Computed values

InGa<sub>2</sub>S<sub>3</sub> (indium gallium sulfide) (C2/c, monoclinic) | r2SCAN+rVV10 | shear modulus μ: 20 GPa | elastic modulus: 51 GPa
Ni<sub>8</sub>Cu<sub>3</sub>Ga<sub>4</sub>Sn<sub>2</sub>Ge<sub>2</sub> (Pm, monoclinic) | DFT (r2SCAN) | shear modulus μ: 64 GPa | elastic modulus: 168 GPa